Calculations on V_As near the interface of Al2O3 with cation-terminated In0.5Ga0.5As(001) (in In0.5Ga0.5As, 7.9 Å from Al2O3/In0.5Ga0.5As interface 2, lower cation-terminated In0.5Ga0.5As(001) face, site coordinated by 2 Ga and 2 In) with TASK (remark: one site in one model; one charge is only metastable; the defect moves or rebonds away from this site; includes a wider rearrangement of the stack; not converged with the cell's size; the same calculation in HSE06 missed its lab check) yield a trap energy ET − EV for the -2/-3 transition, with respect to the In0.5Ga0.5As valence band of 0.98 eV.